Computed values

RPBE//rev-vdW-DF2 gives SiH2I2* → SiHI2* + H* over Ni/Si-terminated NiSi(111) carrying 1.9 dmap/nm² (1.54 nm² cell, dmap: 1-dimethylamino-2-propoxide) (remark: the layer rearranges into a lower form than its reference; the layer has a lower arrangement that the search missed) a reverse activation barrier from the separately adsorbed products of 0.47 eV.
DD-PBE0 on HSE06 geometries gives the Fe_Ga–As_N center in wurtzite gallium nitride (P63mc) (charge +2, spin 5/2, about Cs symmetry, nucleus: Ga with 3 N at 1.89 to 1.90 Å and 1 As at 2.42 Å, 4.0 Å from the atom with the most spin, mean of 2 alike) (remark: a state with opposed spins is lower; not HSE06's ground state) a ⁶⁹Ga quadrupolar coupling constant C_Q of 49.1 MHz and a Voronoi atomic spin population ρ of 0.037 electrons.
DFT-HSE06 gives the Si_Hf–C_O center in ferroelectric orthorhombic hafnium oxide (charge state -1, total spin 1/2, O site with CN = 4 (avg. O–Hf 2.18 Å), point group ≈ C1) (remark: this charge is never the stable one; the electron may be partly the host's own) a total net spin on carbon atoms of 0.71 electrons, a total net spin on hafnium atoms of 0.11 electrons, a total net spin on oxygen atoms of 0.18 electrons and a total net spin on silicon atoms of 0.00 electrons.
ωB97M-V/SMD//B3LYP-D4 with 12 explicit outer waters predicts that [Ni(NH3)6]³⁺ in aqueous solution (doublet state, octahedral geometry) has a total IAO charge of the explicit outer hydration shell of 0.37 e.
DFT-r2SCAN gives Be on Ga's site next to interstitial Li in β-Ga2O3 (C2/m) (charge 0, at a 4-fold site of Ga, Cs symmetry, atom: the defect's Be, with 3 O and 1 Li as neighbours) a largest principal self-force constant with all other atoms frozen of 24.6 eV/Å², a second-largest eigenvalue of the single-atom Hessian (all other atoms frozen) of 19.8 eV/Å² and an on-site force constant along the softest direction (all other atoms fixed) of 5.86 eV/Å².
r2SCAN ΔSCF on HSE06 geometries gives an O atom (bonded to 3 Al at 1.78 to 2.05 Å; 2.3 Å from the defect's centre; 3.4 Å into the amorphous Al2O3 from the interface at the Ga face (0001) of Al0.25Ga0.75N) at an O vacancy (charge 0; 2.7 Å into the amorphous Al2O3 from the interface at the Ga face (0001) of Al0.25Ga0.75N) in a stack of Al2O3/Al0.25Ga0.75N(0001) interface (remark: atoms' shifts narrowly missed their lab check; one small model of the interface; the glass has partly ordered; atoms move off their sites) an O 1s core-level shift (CLS) referenced to the same atom in the defect-free cell of 0.10 eV.
DFT-r2SCAN gives a Zn atom (bonded to 5 O; 3.92 Å from the defect) at an O vacancy (charge 0; the missing O was bonded to 1 In and 2 Ga; nearest metals Ga at 1.5 Å, In at 1.9 Å, Ga at 2.4 Å, Ga at 3.3 Å and Ga at 3.7 Å) in amorphous indium gallium zinc oxide with an atomic ratio of In:Ga:Zn = 2:3:1 (remark: such values missed their lab check; a learned potential made the glass) a C_Q(⁶⁷Zn) of 14.0 MHz and an EFG asymmetry parameter η of 0.62.
HSE06-D3(BJ)//r2SCAN+rVV10 with a ωB97M-V cluster correction gives the etch step (*O)2SiF2 + HF(g) + NH3(g) → (*O)SiF3 + *OH + NH3(g) (HF breaking the Si-O back bond, with NH3 as the proton's relay; once the site has reacted with 2 HF) on bare α-quartz SiO2(0001), closed by siloxane bridges (1.44 nm² cell) (remark: not checked against measurements) a pre-reaction coadsorption energy of the two molecules (negative values indicate binding) of -1.00 eV, an energy of reaction for infinitely separated reactants and products of -0.27 eV and a ΔE (separated reactants → adsorbed products) of -0.99 eV.
r2SCAN+rVV10 gives the reaction N-H* + Cu(hfac)2 → N-Cu(hfac)* + Hhfac (first ligand exchange) on β-Si3N4(0001) with 6.0 NH2 and 6.0 NH per nm² (1.50 nm² cell) (remark: this method missed its lab check on barriers) an energy barrier measured from the adsorbed state of 1.56 eV, an E_TS relative to separated reactants of 0.07 eV and a barrier for the back reaction of the adsorbed products of 0.13 eV.
HSE06 on r2SCAN geometries predicts that an O atom (bonded to 4 In; to 3 In without the defect; 2.40 Å from the defect) at interstitial H (charge -1; as H on metal; nearest metals In at 1.8 Å, In at 2.0 Å, In at 2.1 Å, Ga at 3.2 Å and In at 3.5 Å) in amorphous In-Ga oxide (In:Ga = 2:1) (remark: such values missed their lab check; a learned potential made the glass; usually not the lowest form at this charge) has a ¹⁷O C_Q of 2.10 MHz.
HSE06 on r2SCAN geometries predicts that an O atom (bonded to 3 In and 1 Zn; 2.69 Å from the defect) at interstitial H (charge -1; as H on metal; nearest metals Ga at 1.7 Å, In at 1.9 Å, Zn at 2.8 Å, Zn at 2.9 Å and Zn at 3.2 Å) in amorphous In-Ga-Zn oxide (In:Ga:Zn = 1:1:2) (remark: such values missed their lab check; a learned potential made the glass; usually not the lowest form at this charge) has a ¹⁷O C_Q of -2.44 MHz.
DFT-r2SCAN gives tantalum-vacancy-assisted migration of tantalum-site copper in rock-salt tantalum carbide (path: the lowest for long-range travel) (remark: a rival form or path lies close; not checked against measurements) a pressure derivative of the migration barrier, dE_m/dP of 7.2 Å³, a biaxial strain sensitivity of the activation energy for migration, (001) plane, tension positive, signed minimum over orientations of -250 meV/%, a highest slope of migration energy vs. tensile biaxial strain in the (001) plane among hop orientations of -244 meV/%, a (∂E_m/∂ε)_min over orientations, uniaxial stress along [100], tension positive of -108 meV/% and a max. dE_m/dε over orientations (uniaxial stress ∥ [100], tensile ε > 0) of -104 meV/%.
r2SCAN+rVV10 predicts that the reaction Si-H + HCl → Si-Cl + H2 of one molecule with one Si-H bond in silicon-rich hydrogenated amorphous silicon nitride (SiN:H) with 13% H (modelled as Si52N56H16) (at one 1.5 Å bond picked for a low transition state and for a low product, with the attacked Si bonded to 1 H, 2 N and 1 Si, and the leaving H to 1 Si) (remark: barely checked against measurements; the glass is a bond-switching model; probably about 0.2 eV too low, to judge by coupled cluster on molecules) has a ΔE‡ (relative to the separated gas molecule and glass) of 0.17 eV and an E_a (from the molecule's lowest state next to the bond) of 0.55 eV.
DFT-r2SCAN gives an O vacancy with added S near the interface of HfO2/SiO2 on Si0.75Ge0.25(001) strained to Si (in a-SiO2, 0.1 Å from Si0.75Ge0.25/SiO2 interface 1 at the top Si0.75Ge0.25(001) surface) (remark: one site in one model; one charge is only metastable; the defect moves or rebonds away from this site; includes a wider rearrangement of the stack; the same calculation in HSE06 missed its lab check) a defect transition level (+2/0) above E_V of Si0.75Ge0.25 of -1.86 eV.
r2SCAN molecular dynamics gives one impact of a neutral 50 eV Ar atom on Si(100)-(2×1):H with one H per dimer Si atom (impinging along the normal, 0.1 Å off the middle of the widest gap between top atoms, lateral distances 1.91 Å to Si sitting 1.2 Å below the top and 0.15 Å to Si sitting 2.5 Å below the top, 0 K slab, depths referenced to the host's top atom (positive below, negative above)) (remark: the slab is thin for this impact; one trajectory, not a mean) a projectile depth in the 0.8 fs snapshot of -2.77 Å, a projectile depth in the 5 fs snapshot of -2.12 Å, a projectile depth in the 9.2 fs snapshot of -1.47 Å, a projectile depth in the 13.4 fs snapshot of -0.82 Å, a projectile depth in the 17.6 fs snapshot of -0.17 Å and a projectile depth in the 22 fs snapshot of 0.48 Å.
DFT-HSE06 gives a Si vacancy with added 4 H near the interface of pseudomorphic Si0.75Ge0.25 on Si(001) (d_int = 3.4 Å (in Si0.75Ge0.25, from interface #1)) (remark: one site in one model; not checked against measurements) an energy gained on binding 4 isolated hydrogen atoms, Fermi level at mid-gap of Si0.75Ge0.25 of 11.71 eV and an E_bind (positive = bound) referenced to 4 H atoms in vacuum, E_F = E_C of Si0.75Ge0.25 of 10.80 eV.
CCSD(T)//ωB97X-D3(BJ) gives the gas-phase DEA channel ZrCl4(NH3) + e⁻ → ZrCl4⁻ + NH3 (remark: not checked against measurements) a thermodynamic threshold energy at 0 K of -0.63 eV.
DFT-PBEsol predicts that the band of the symmetric N-C stretch of CH3 bonded to N (one mode per cell) at the reacting site before the step NMe2* → NMe* + CH3* (earlier: NMe2 is adsorbed alone) on adsorbate-free Mo(110) (simulation cell of 1.1 nm²) has an average bond length for the stretching mode of 1.464 Å.
DD-PBE0 on HSE06 geometries gives the S_P–S_P center in zinc-blende gallium phosphide (F-43m) (charge +1, spin 1/2, about C2v symmetry, nucleus: P with 4 Ga at 2.36 Å, 5.97 Å from the atom with the most spin, mean of 4 alike) (remark: this charge is never the stable one; the isotropic part lacks core polarization) a ³¹P Fermi contact hyperfine constant of 41.8 MHz and a b(³¹P) (A∥ = a + 2b) of 2.30 MHz.
HSE06 on r2SCAN geometries predicts that a Ga atom (bonded to 4 O; 3.95 Å from the defect) at an O vacancy (charge +2; the missing O was bonded to 1 Ga and 2 Zn; nearest metals Zn at 2.2 Å, Ga at 2.7 Å, Zn at 2.8 Å, Zn at 3.0 Å and Ga at 3.5 Å) in amorphous InGaZnO4 generated with a cooling rate of 3 K/ps (remark: such values missed their lab check; a learned potential made the glass; includes a lasting rearrangement of the glass) has a ⁷¹Ga quadrupole coupling C_Q (eQV_zz/h) of 15.0 MHz.
DFT-PBEsol gives an ordered substitutional alloy with Hf occupying 1/8 of the Ti sites in titanium nitride (TiN) (Fm-3m) (neutral Ti7HfN8 cell of symmetry Fm-3m, in tension along [100], other stresses relaxed) a Cauchy stress at 1% tensile strain of 5.51 GPa, a Cauchy stress at 2.5% tensile strain of 12.7 GPa, a Cauchy stress at 5% tensile strain of 22.2 GPa, a Cauchy stress at 7.5% tensile strain of 29.0 GPa, a Cauchy stress at 10% tensile strain of 32.9 GPa and a Cauchy stress at 12.5% tensile strain of 34.4 GPa.
DFT-r2SCAN predicts that a Se_i center in zinc-blende ZnSe (F-43m) (charge 0, atom: Zn with 4 Se at 2.42 to 2.49 Å, 2.5 Å from the defect) has a Zn Bader charge q (ground state) of 0.82 e and a defect-induced change in the Bader charge on zinc of 0.02 e.
PW6B95-D3(BJ)//ωB97X-D3(BJ) gives the gas-phase complex formed between TaI5 and HN(CH3)2 before protolysis releases HI and leaves Ta(N(CH3)2)I4 (2S+1 = 1) (remark: not checked against measurements) a H − H(separated reactants) at 298 K of -112.2 kJ/mol.
r2SCAN+rVV10 on rev-vdW-DF2 geometries gives an ordered monolayer of the carboxylic acid C11H5F17O2 (R-COOH → RCOO* + ½ H2, R = 1H,1H,2H,2H-perfluorodecyl) on bare Nb(110) substrate (3.26 molecules/nm², 1 per cell) (remark: not checked against measurements) a WF of the uncoated surface of 4.67 eV.